Crystal & Symmetry & System & Theory & Remark & Result \\
\hline
Mg$_2$ZnS$_3$ & #36 & - & DFT-r2SCAN & without LO-TO splitting & top zone-centre optical mode 350 1/cm \\
CaZn$_{10}$In (110) surface & #141 & - & DFT-r2SCAN & - & work function 3.96 eV \\
CoGa$_4$N$_5$ & #156 & - & DFT-r2SCAN & - & density 6.03 g/cm3; energy above the lowest-energy combination of other phases 96 meV atom⁻¹; cohesive energy 4.43 eV atom⁻¹ \\
CsLa$_2$ZnTe$_4$I & #140 & - & DFT-r2SCAN & - & magnetic moment 0.00 μB per atom \\
V$_3$N & #20 & - & DFT-r2SCAN & - & energy above the lowest-energy combination of other phases 31 meV atom⁻¹; DOS(E$_F$) 0.61 per eV per atom \\
CuBe2GaTe4 & I-4 & (110) surface & DFT-r2SCAN & may be polar & γ$_{surf}$ 0.46 J m⁻² \\
Sr4Ta3VO12 & Im-3m & - & r2SCAN, from the optical spectrum & - & free-carrier plasma energy 2.37 eV \\
NF$_3$ & #147 & - & r2SCAN+rVV10 & - & calculated band gap 7.29 eV \\